First-principles data

cubic Co (Fm-3m, #225), substrate-free layer, 4 nm thick, parallel to the (111) plane, 20 atomic layers thick, [10-1] transport at 300 K, states projected onto atom-centered spheres by DFT (PBEsol) (remark: a lower magnetic state may have been missed) → share of the ballistic conductance carried by surface states (over 75% of their weight within 5 Å of the surface) 0.0 %
cubic Rh (Fm-3m, #225), substrate-free layer, 3.95 nm thick, parallel to the (111) plane, 18 atomic layers thick, [10-1] transport at 300 K, states projected onto atom-centered spheres by DFT (r2SCAN) (remark: magnetic here, unlike the bulk, perhaps spuriously; functionals differ widely on its moments) → share of the ballistic conductance carried by surface states (over 75% of their weight within 5 Å of the surface) 2 %